Simulation summary

tetragonal BeCN2 (I-42d) was studied in r²SCAN0, where its calculated minimum vertical band gap equals 6.892 eV.
Within PET-OMat-S (machine-learned potential), orthorhombic TaVN2 (Cmc21) is found to have a G_VRH of 226.2 GPa, a VRH Young's modulus of 554.4 GPa, a polycrystalline Poisson's ratio ν (Hill average) of 0.226, a longitudinal sound speed in the polycrystalline material of 7.636 km s⁻¹, an aggregate shear-wave velocity V_S of 4.544 km s⁻¹ and a Debye temperature derived from elastic moduli of 698.7 K.
Experimentally, unstrained HfS3 (P21/m) has a highest zone-centre phonon of 527 cm⁻¹ (298 K, Ag mode, Raman). HfS3 (P21/m) (+1% uniaxial strain along [100]) was studied in r²SCAN+D3(BJ) (remark: without LO-TO splitting), where its highest Γ-point phonon frequency equals 535 1/cm.
orthorhombic MgZn2Al3 (Cmmm) was studied in DFT-r2SCAN, where its Debye temperature derived from elastic moduli equals 393.5 K.
Within DFT (LDA), tetragonal AgIn2BiS2 (I-4m2) (remark: without LO-TO splitting) is found to have a highest Γ-point phonon frequency of 271 1/cm.
monoclinic Sc2Ag2AlIn (Pm) was studied in OFR2, where its calculated band gap equals 0.00 eV.
Within DFT-PBEsol, Mg2GeSiAs4 (I-4) (on the lattice of Mg2SnSiAs4) is found to have a calculated minimum vertical band gap of 0.807 eV.
orthorhombic InGa4P3As2 (Imm2) was studied in r²SCAN+D4, where its V/N equals 22.0 Å³ per atom.
Within DFT-r2SCAN, monoclinic Ag2In2Se3S (Pm) (+1% uniaxial strain along [010]) is found to have a calculated band gap of 0.00 eV.
Within rev-vdW-DF2, Ru2ZnP (P4/mmm) is found to have a V/N of 13.0 Å³ per atom.
When GeS2 (phase not stated) is measured, the formation enthalpy is -125.4 kJ/mol, or -0.4332 eV/atom (298 K). monoclinic GeS2 (P21/c) was studied in SCAN+rVV10, where its ΔH_f equals -0.43 eV atom⁻¹.
Within PET-OMAD-S (machine-learned potential), tetragonal ordered Sn0.875Si0.125 (I-42m) is found to have a V/N of 25.5 Å³ per atom.
trigonal ZrV2S4Se2 (P-3m1) was studied in rVV10, where its V/N equals 20.8 Å³ per atom.
tetragonal ordered In0.4Al0.6N (I-4m2) was studied in DFT-r2SCAN, where its calculated minimum vertical band gap equals 1.882 eV.
Within DFT-r2SCAN, hexagonal ZrAuPb (P-6m2) (on the lattice of ZrAuGa) is found to have a DOS within ~0.4 eV of E_F of 0.509 states/eV per atom and a highest Γ-point phonon frequency of the simulation cell of 231.5 1/cm.
monoclinic Sr2Pt2Ga (C2/m) was studied in DFT-r2SCAN, where its V/N equals 23.7 Å³ per atom.